First-principles data

r2SCAN run on SrAl2O4 [C2], -0.75% biaxial strain in the (010) plane finished: longest Sr–neighbour distance in the first coordination sphere = 2.678 Å, strain perpendicular to the (010) plane = 0.654 %
r2SCAN run on Sn4SrSe5 [Immm], [010] axis strained uniaxially by -2% finished: longest Sr–neighbour distance in the first coordination sphere = 3.112 Å, average transverse strain = 0.185 %
HSE06 run on SrAsH [P2_1/m], biaxial ε∥ = +0.8%, (010) plane finished: longest Sr–neighbour distance in the first coordination sphere = 2.764 Å, strain perpendicular to the (010) plane = -0.526 %
r2SCAN run on SrSc2O4 [Ama2], +1% biaxial strain in the (010) plane finished: longest Sr–neighbour distance in the first coordination sphere = 2.769 Å, strain perpendicular to the (010) plane = -0.965 %
r2SCAN run on Sr4Ba3O7 [Immm] finished: longest Sr–neighbour distance in the first coordination sphere = 2.726 Å
r2SCAN run on CuSrO2 [Cmcm], at p = 7.5 GPa finished: longest Sr–neighbour distance in the first coordination sphere = 2.591 Å, (V − V0)/V0 = -6.899 %
r2SCAN run on Pb3ZrSr4O12 [P-1] finished: longest Sr–neighbour distance in the first coordination sphere = 2.965 Å
PBEsol run on SrCu2O3 [Pmmn], -0.5% uniaxial strain along [001] finished: longest Sr–neighbour distance in the first coordination sphere = 2.617 Å, average transverse strain = 0.046 %